Calculations on a tetragonal Rh2PdZn3(101) slab (P4/mmm, tetragonal) (11.3-Å-thick slab) with SOGGA yield a work function of 4.30 eV.
Calculations on the (10-11) surface of Mo2Al (P-3m1) (8.8 Å film) with hybrid DFT (HSE06) yield a work function of 3.87 eV.
With DFT (r2SCAN), we obtain for a (311) film of AuAl2 (about 13 Å thick, with In for the outermost Al) a work function of 4.57 eV.
Calculations on a rhombohedral BaLaTe2(10-10) slab (R-3m, rhombohedral) (8.0-Å-thick slab) with DFT (r2SCAN) yield a work function of 3.00 eV.
Calculations on a tetragonal YTi2Rh3(110) slab (P4/mmm, tetragonal) (8.7-Å-thick slab) with DFT (PBEsol) yield a work function of 3.85 eV.
With r²SCAN+rVV10, we obtain for a C14 HfFe2(10-10) slab (P63/mmc, hexagonal) (8.4-Å-thick slab) a work function of 4.02 eV.
Calculations on a Ni3Sn-type La3Al(0001) slab (P63/mmc, hexagonal) (5.4-Å-thick slab) with DFT (r2SCAN) yield a work function of 3.09 eV.
With rev-vdW-DF2, we obtain for a trigonal HgPo(10-10) slab (P3121, trigonal) (9.3-Å-thick slab) a work function of 4.70 eV.
With DFT (r2SCAN), we obtain for a cubic AuBi(110) slab (Fm-3m, cubic) (6.2-Å-thick slab) (remark: doubtful: the k-mesh, or the interpolation on it, may be too coarse) a work function of 4.38 eV.
With vdW-DF2, we obtain for the (110) surface of TiNb (I4/mmm) (4.9 Å film) a work function of 3.85 eV.
Calculations on a (111) film of Pd2Ni6N (about 8 Å thick (on the ordered crystal's own axes), with V for the outermost Ni) with DFT (PBEsol) yield a work function of 4.96 eV.
Calculations on the (11-20) surface of TaRuGe (P-6m2) (8.5 Å film) with hybrid DFT (HSE06) yield a work function of 4.43 eV.
Calculations on the (10-11) surface of Hf2Zr3N4 (P-3m1) (10.9 Å film) with DFT-LDA yield a work function of 3.22 eV.
With mBEEF, we obtain for a tetragonal NiAu4Ag(101) slab (P4/mmm, tetragonal) (11.1-Å-thick slab) a work function of 5.08 eV.
With DFT (r2SCAN), we obtain for a tetragonal Nb3Ru4Al(110) slab (P4/mmm, tetragonal) (6.5-Å-thick slab) a work function of 4.54 eV.
With DFT (PBEsol), we obtain for a monoclinic Au2Cu8Si(100) slab (C2/m, monoclinic) (6.3-Å-thick slab) a work function of 4.73 eV.
With r²SCAN+SOC, we obtain for a rhombohedral Ti2GeN(11-20) slab (R-3m, rhombohedral) (6.0-Å-thick slab) a work function of 3.70 eV.
Calculations on a tetragonal Ba2NbO4(001) slab (I4/mmm, tetragonal) (19.8-Å-thick slab) with DFT (r2SCAN) yield a work function of 2.30 eV.
Calculations on the (11-20) surface of SrNiAl2 (R3m) (4.2 Å film) with r²SCAN+rVV10 yield a work function of 3.66 eV.
Calculations on the (111) surface of L12 Fe3Ni (Pm-3m) (4.0 Å film) with DFT-LDA yield a work function of 4.78 eV.
With DFT (r2SCAN), we obtain for the (10-10) surface of AuCoS2 (R-3m) (5.7 Å film) a work function of 5.29 eV.
Calculations on the (11-20) surface of Ti3WRu4 (R-3m) (10.8 Å film) with DFT (r2SCAN) yield a work function of 4.60 eV.
With AM05, we obtain for a hexagonal Hf4GeC2Bi(11-20) slab (P-6m2, hexagonal) (8.3-Å-thick slab) a work function of 3.46 eV.
With DFT (r2SCAN), we obtain for a sheet of HfZrS2Te2 a work function of 5.04 eV.
With DFT (PBEsol), we obtain for the (110) surface of Y3Co2Zn (P4/mmm) (7.1 Å film) a work function of 3.45 eV.
Calculations on the (100) surface of CaMnAsH (P4/nmm) (7.6 Å film) with hybrid DFT (HSE06) (remark: doubtful) yield a work function of 3.45 eV.
With DFT (r2SCAN), we obtain for a hexagonal YAuIn(10-10) slab (P-62m, hexagonal) (13.2-Å-thick slab) a work function of 3.51 eV.
With r²SCAN+rVV10, we obtain for a monoclinic Zr8N2O(010) slab (C2/m, monoclinic) (3.8-Å-thick slab) a work function of 3.24 eV.
With r²SCAN+D3(BJ), we obtain for a hexagonal Hf4C2SiGe(11-20) slab (P-6m2, hexagonal) (4.9-Å-thick slab) a work function of 3.30 eV.
Calculations on the (11-20) surface of Ti2CoNi2Si4 (P3m1) (7.7 Å film) with DFT (r2SCAN) yield a work function of 4.41 eV.
Calculations on the (110) surface of ScZr3Cu4 (P4/mmm) (9.1 Å film) with optB88-vdW yield a work function of 3.82 eV.
With HISS+SOC, we obtain for a (110)-oriented film of TaNiGa (~12 Å thick, outermost Ga replaced by In) a work function of 4.25 eV.